[PBE+D3(BJ)] CuP2 (P21/c), (001) surface, 10.5 Å film (remark: doubtful: it includes the strain energy of another functional's geometry): surface formation energy = 1.67 J/m²
[DFT-PBE] 1T-MnLi2O2, (0001) surface plane, 5.2 Å film (remark: doubtful: it includes the strain energy of another functional's geometry): surface formation energy = 0.40 J/m²